Computed values

formula; space group; method; remark; avg. Fermi velocity vF [10⁵ m/s]
Ba2CoGa; R3m; rev-vdW-DF2; doubtful; 2.111
GaSrCaSi; Amm2; DFT-PBEsol; doubtful; 3.612
RhCaP; P-6m2; DFT-HSE06; -; 5.482
AgAu; Pmmn; DFT-PBEsol; doubtful; 9.942
SnInSb2; R-3m; DFT-r2SCAN; -; 9.752
Au3Ba; R-3m; HSEsol; doubtful; 8.299
LaCa; P4/nmm; revTPSS; doubtful; 1.836
SnInPd2; P4/mmm; N12; doubtful; 7.998